Calculated properties

| Formula | Space group | Theory | Result |
|---|---|---|---|
| LaTiN2 | P4/nmm | r2SCAN meta-GGA | distance between the nearest titanium and nitrogen atoms 1.90 Å; distance between the nearest lanthanum and nitrogen atoms 2.52 Å |
| HgZnNiF6 | P-31c | r2SCAN+U | distance between the nearest nickel and fluorine atoms 2.00 Å; distance between the nearest zinc and fluorine atoms 2.03 Å; distance between the nearest mercury and fluorine atoms 2.32 Å |
| TmAu4 | I4/m | r2SCAN meta-GGA | NN Au–Au separation 2.96 Å; distance between the nearest thulium and gold atoms 2.97 Å |
| La3Pd2Pt7 | R-3m | r2SCAN meta-GGA | NN Pt–Pt separation 2.70 Å; distance between the nearest palladium and platinum atoms 2.74 Å; distance between the nearest lanthanum and platinum atoms 3.10 Å; distance between the nearest lanthanum and palladium atoms 3.14 Å |
| Sr3MoO6 | P21/c | r2SCAN meta-GGA | distance between the nearest molybdenum and oxygen atoms 1.92 Å; distance between the nearest strontium and oxygen atoms 2.42 Å |
| K2Ga2As2O7 | Imm2 | r2SCAN meta-GGA | distance between the nearest arsenic and oxygen atoms 1.76 Å; distance between the nearest gallium and oxygen atoms 1.81 Å; distance between the nearest potassium and oxygen atoms 2.74 Å |
| Sc3PtAuIn3 | P-6 | r2SCAN meta-GGA | distance between the nearest scandium and platinum atoms 2.75 Å; distance between the nearest scandium and gold atoms 2.90 Å; distance between the nearest gold and indium atoms 2.94 Å |
| HgTeCl | C2/m | r2SCAN+rVV10 | distance between the nearest mercury and chlorine atoms 2.55 Å; distance between the nearest mercury and tellurium atoms 2.76 Å |
| La2SiAt2 | P-3m1 | r2SCAN+rVV10 | distance between the nearest lanthanum and silicon atoms 3.08 Å; distance between the nearest lanthanum and astatine atoms 3.39 Å |
| ZrFe6Ge4 | R-3m | r2SCAN meta-GGA | distance between the nearest iron and germanium atoms 2.49 Å; distance between the nearest zirconium and germanium atoms 2.63 Å |
| Zr2Cr4Ga3N3 | C2/c | r2SCAN meta-GGA | distance between the nearest chromium and nitrogen atoms 1.99 Å; distance between the nearest zirconium and nitrogen atoms 2.28 Å; NN Ga–Ga separation 2.59 Å |
| Pd2Al13 | P-1 | r2SCAN meta-GGA | distance between the nearest palladium and aluminum atoms 2.64 Å; NN Al–Al separation 2.72 Å |
| Ba2CaYCo8O14 | P1 | r2SCAN+U | distance between the nearest cobalt and oxygen atoms 1.80 Å; distance between the nearest yttrium and oxygen atoms 2.20 Å; distance between the nearest calcium and oxygen atoms 2.31 Å; distance between the nearest barium and oxygen atoms 2.73 Å |
| CuAu2ZnAl | P21/m | r2SCAN meta-GGA | distance between the nearest copper and zinc atoms 2.53 Å; distance between the nearest copper and aluminum atoms 2.57 Å; distance between the nearest gold and aluminum atoms 2.60 Å |
| Rb6Au2Br3Cl | C2/m | r2SCAN+rVV10 | distance between the nearest rubidium and chlorine atoms 3.33 Å; distance between the nearest rubidium and bromine atoms 3.38 Å; distance between the nearest rubidium and gold atoms 3.41 Å |
| Cu3Cr4(PO4)6 | P-1 | r2SCAN+U | distance between the nearest phosphorus and oxygen atoms 1.49 Å; distance between the nearest chromium and oxygen atoms 1.89 Å; distance between the nearest copper and oxygen atoms 1.91 Å |